First-principles data

With TASK on r2SCAN geometries, we obtain for GaAlAs2 (P-4m2) with Si on 3.12% of the Ga sites (3.4×10²⁰ cm⁻³) (ordered alloy, periodic array of neutral dopants, at the undoped r2SCAN lattice, no spin-orbit coupling) (remark: not checked against measurements) an energy of the zone-centre electron valley measured from the conduction-band edge, without doping of 0.161 eV, a shift of the Γ-point conduction band valley relative to E_C after doping of -0.004 eV, a height of the conduction valley at 0.94 of the Γ-to-M distance above the conduction band minimum in the pristine host of 0.354 eV and a Δ(E_valley − E_CBM) on doping for the conduction valley at fraction 0.94 from Γ toward M of 0.008 eV.